Computed values

* Pd₅MnMg₄ [P4/mmm]: r2SCAN meta-GGA (remark: not the ground state) bulk modulus 109 GPa
* HgLi₂SiSe₄ [Aem2]: PET-OMAD-S (machine-learned potential) bulk modulus 34 GPa
* PbZrMg₂O₆ [R3]: GGA-PBEsol bulk modulus 143 GPa
* Sc₂SbTe [Pmmn], using the Sc₂SbSe cell parameters: r2SCAN meta-GGA bulk modulus 102 GPa
* rock-salt InAs [Fm-3m], at 1 GPa: DFT-LDA bulk modulus 83 GPa [measured: InAs (6-coordinate, Fm-3m): bulk modulus 40.6 GPa (high-pressure phase)]
* Al₄CuNi₃ [Pmmm]: PET-OMat-S (machine-learned potential) bulk modulus 147 GPa
* Al₅Pt₂Ta [I4/mmm]: GGA-PBEsol bulk modulus 150 GPa
* MgCd₃O [Pm-3m]: HSEsol+SOC bulk modulus 69 GPa
* SnGeO4 [I-4]: GGA-PBEsol bulk modulus 19 GPa
* PbGe₃ [R3m]: PET-OMAD-S (machine-learned potential) bulk modulus 49 GPa
* SnZr₃N [Cmcm], using the Ti₃SnN cell parameters: r2SCAN meta-GGA bulk modulus 320 GPa
* HgGa2SSe3 [P1]: PET-OMat-S+D3(BJ) (machine-learned potential) bulk modulus 38 GPa
* KSbBr₄ [C2/m]: SevenNet-0+D3(BJ) (machine-learned potential) bulk modulus 15 GPa
* MgTi2B6 [P6/mmm]: PET-MAD-S 1.6 (machine-learned potential) bulk modulus 167 GPa
* Rb2MgZnF6 [Fm-3m]: GGA-PBEsol bulk modulus 76 GPa
* VRu7 [Fm-3m], on the lattice of VNi7: r2SCAN meta-GGA bulk modulus 814 GPa
* Li₂MgSiS₂Se₂ [C2]: PET-MAD-S 1.6 (machine-learned potential) bulk modulus 42 GPa
* Hg₂Cd₃Te₅ [Imm2]: PET-OMAD-S (machine-learned potential) bulk modulus 39 GPa
* SnAl₃Fe₂ [Fd-3m]: GGA-PBEsol bulk modulus 137 GPa
* Al₂PtEu [R-3m]: MACE-MPA-0 (machine-learned potential) bulk modulus 72 GPa
* Sc₅Sb₄S [I4/m]: GGA-PBEsol bulk modulus 76 GPa
* CdSbSe₂I [C2/m]: SevenNet-0 (machine-learned potential) bulk modulus 13 GPa
* Co [Pm-3n]: PET-OMat-S (machine-learned potential) bulk modulus 186 GPa [measured: Co (P63/mmc): bulk modulus 190.2 GPa]
* AuZrMg [P4/nmm]: HSE06 hybrid DFT bulk modulus 74 GPa
* AlMo₂Nb₃ [P4/mmm]: GGA-PBEsol bulk modulus 197 GPa
* Ge₅Si₄C₃ [Pm]: SevenNet-0 (machine-learned potential) bulk modulus 62 GPa
* TiNi3 [Pmmn]: r2SCAN meta-GGA bulk modulus 210 GPa
* CdZn3Se2Te2 [Pmm2]: Stillinger-Weber (force field) bulk modulus 60 GPa
* Cd3Zn4S3Te4 [R3m]: Stillinger-Weber (force field) bulk modulus 68 GPa
* Pt₃CaSi₂ [P6/mmm], using the CaNi₃Si₂ cell parameters: GGA-PBEsol bulk modulus 413 GPa
* MnCdSe₂ [R3m]: SevenNet-0+D3(BJ) (machine-learned potential) (remark: not the ground state) bulk modulus 51 GPa
* CuCd2ScTe4 [Aem2]: PET-OMAD-S (machine-learned potential) bulk modulus 46 GPa